## HfO2 (Pca21), Sr on Hf's site next to interstitial H, charge 0, spin 1/2, about C1 symmetry, nucleus: Hf with 7 O at 2.01 to 2.26 Å, 2.08 Å from the atom with the most spin
HSE06 results
remark: this charge is never the stable one; the electron may be partly the host's own; the isotropic part lacks core polarization
A$_{iso}$(¹⁷⁷Hf): -26.2 MHz
¹⁷⁷Hf anisotropic hyperfine parameter b (A∥ = a + 2b): -0.77 MHz